crystal & symmetry & theory & result \\
\hline
BaNpO3 & Pnma & r2SCAN meta-GGA & volume 17.1 Å³ per atom \\
BrLi5Te2 & R3m & HSEsol & calculated band gap 3.42 eV \\